Simulation summary

At the DFT (r2SCAN) level, Hg4MgTe5 [#119] shows a density of 6.94 g/cm³, a signed distance to the hull of all other phases (positive above) of 6 meV/atom and an E_coh of 1.85 eV atom⁻¹. At the hybrid DFT (HSE06) level, LaTlS2 [#166] shows a calculated band gap Eg of 2.7 eV. At the DFT (r2SCAN) level, Cu3Pt2Tb [#191] shows a modulus of rigidity (G) of 63 GPa and a tensile modulus of 166 GPa. According to DFT (r2SCAN), FeCs3O3 [#14] has a density of 5.02 g/cm³, a signed distance to the hull of all other phases (positive above) of -2 meV/atom and an E_coh of 3.73 eV atom⁻¹. According to DFT (r2SCAN), the Cr2CdTe4(311) surface [#227] has a surface energy σ of 0.5 J/m². At the DFT (r2SCAN) level, CdBa3O4 [#167] shows a compression modulus of 74 GPa. At the r²SCAN+rVV10 level, BiY5P4 [#166] shows an E_f of -1.7 eV atom⁻¹. At the r²SCAN+rVV10 level, TaBSe [P-3m1] shows a cell volume per atom of 15 Å³/atom.